Ba7Ca8O32Zn (P1, no. 1) was studied in PBE0, where its computed band gap equals 5.66 eV. spinel FeS4Sc2 was studied in HSE, where its computed band gap equals 1.84 eV. Within HSE06+D3, SrCa2Sn3Te6 (P-3m1) is found to have a computed band gap of 1.47 eV. Ba25SnF54 (P1) was studied in HSE, where its computed band gap equals 6.75 eV. MnP-type IrSi (Pnma, no. 62) was studied in r²SCAN, where its computed band gap equals 0.00 eV. AgI2In (I4/mcm, no. 140) was studied in G0W0 with spin-orbit coupling, where its computed band gap equals 1.64 eV. Within HSE, MgPt5Si (P4/mmm, no. 123) is found to have a computed band gap of 0.00 eV. Within r²SCAN+rVV10, La4RbS2Sb3 (R3m, no. 160) is found to have a computed band gap of 0.25 eV. Within HSE, BaO2Zn (P3_121, no. 152) is found to have a computed band gap of 3.94 eV. Within G0W0 with spin-orbit coupling, AsSe3Tl3 (R3m, no. 160) is found to have a computed band gap of 1.25 eV. Experiment gives it a band gap of 1.3 eV. Within r²SCAN, AlBi2IrO6 (R-3, no. 148) (no spin) is found to have a computed band gap of 1.88 eV. Within HSE, wurtzite MgTe (P63mc) is found to have a computed band gap of 3.36 eV. Experimentally, MgTe (P63mc) has a band gap of 3.49 eV (β, wurtzite, direct).